1. a-InGaZnO4 (low density, 5.53 g/cc), O atom (bonded to 1 In, 1 Ga and 2 Zn; 2.61 Å from the defect) at an O vacancy holding one H (charge -1; as H on metal; the missing O was bonded to 3 In and 1 Zn; nearest metals In at 1.7 Å, Zn at 2.0 Å, In at 2.5 Å, In at 2.7 Å and In at 2.8 Å): HSE06 on r2SCAN geometries (remark: such values missed their lab check; a learned potential made the glass; it may ionize in a larger cell; metals trap two of the electrons, and in HSE06 such forms are almost never as stable as charge +1) quadrupole coupling C_Q of ¹⁷O -3.19 MHz